With DFT (r2SCAN), we obtain for Fe2USi2 (I4/mmm, No. 139) a mass density of 8.63 g/cm^3, a formation energy with respect to competing phases of -49 meV/atom, a cohesive energy per atom of 5.25 eV/atom and a DOS at the Fermi level of 0.48 per eV per atom.
With DFT (r2SCAN), we obtain for OsReHf2 (Fm-3m, No. 225) a mass density of 17.72 g/cm^3, a formation energy with respect to competing phases of 8 meV/atom, a cohesive energy per atom of 7.66 eV/atom and a DOS at the Fermi level of 0.77 per eV per atom.
With DFT (r2SCAN), we obtain for tetragonal WSi2 (I4/mmm, No. 139) a mass density of 9.90 g/cm^3, a formation energy with respect to competing phases of -101 meV/atom, a cohesive energy per atom of 6.08 eV/atom and a DOS at the Fermi level of 0.06 per eV per atom. Experimentally, it has a density of 9.75 g/cm³ (MoSi2 type (C11b), X-ray density).
With DFT (r2SCAN), we obtain for K2Zr11NbTe8 (Amm2) a mass density of 6.33 g/cm^3, a formation energy with respect to competing phases of 41 meV/atom, a cohesive energy per atom of 4.86 eV/atom and a DOS at the Fermi level of 0.54 per eV per atom.